We ran r²SCAN-D4/SMD//B3LYP-D4 on HCl-mediated Si–N bond cleavage in the Si(NH2)3-N(SiH3)2 cluster model of SiN_x in water (adduct-free direct pathway, 1 M etchant as a preformed complex, 3 added explicit waters) (remark: this method missed its lab check; the change with temperature is unreliable; probably overstates the barrier, as another protonated group would leave first; ωB97M-V's Si-N barriers are far below those from measured etch rates) and found that its common logarithm of the transition-state theory (TST) rate per bond per second with 1 molar pre-associated etchant at 80 °C is -12.2.
When the bond-breaking attack of two HF on the Si–Si bond of the Si model cluster SiH(SiH3)2-SiH3 in water (associative mechanism, 3 additional explicit waters, preformed etchant complex at 1 mol/L) is calculated with ωB97M-V/C-PCM//B3LYP-D4 (remark: this method missed its lab check; the change with temperature is unreliable), the common logarithm of the transition-state theory (TST) rate per bond per second with 1 molar pre-associated etchant at 80 °C is -10.4.
When HCl-mediated Si–N bond cleavage in the Si(NH2)3-NH2 cluster model of SiN_x in water (adduct-free direct pathway, 1 M etchant as a preformed complex, 3 added explicit waters) is calculated with r²SCAN-D4/SMD//B3LYP-D4 (remark: this method missed its lab check; the change with temperature is unreliable; a lower path may exist; ωB97M-V's Si-N barriers are far below those from measured etch rates), the common logarithm of the transition-state theory (TST) rate per bond per second with 1 molar pre-associated etchant at 80 °C is 4.9.
When hydrolytic cleavage of the silicon–germanium bond of the SiGe model compound Si(OH)3-GeH3 by H2O in an aqueous medium (microsolvated by 3 additional waters, in pure water, associative channel) is calculated with PBE0-D3(BJ)/SMD//B3LYP-D4 (remark: this method missed its lab check; the change with temperature is unreliable; ωB97M-V's barriers for Ge and SiGe are far above those from measured etch rates), the log10 of the Eyring rate constant per bond (s⁻¹) in pure water at 80 °C is 0.1 and the log10 of the Eyring rate constant per bond (s⁻¹) in pure water at 160 °C is 0.8.